First-principles data

1. PdNiTe(010) surface [Pnma, orthorhombic], 9.4 Å film: r2SCAN+rVV10 density of states within about 0.2 eV of the Fermi level 0.576 states/eV per atom
2. LaRuIn4 [Pmma, orthorhombic]: DFT-r2SCAN lattice constant a 8.515 Å, lattice constant b 4.448 Å, lattice constant c 7.469 Å, density 8.210 g/cm³, mean distance to the nearest neighbour 2.814 Å, shortest distance between two atoms 2.612 Å
3. TiCo4Al5 [P4/mmm], neutral Ti vacancy, 40-atom cell: DFT-r2SCAN density of states within about 0.4 eV of the Fermi level 0.500 states/eV per atom
4. Sc2V3O8(100) surface [C2/m, monoclinic], 5.0 Å film: DFT-HSE06 electron affinity 1.03 eV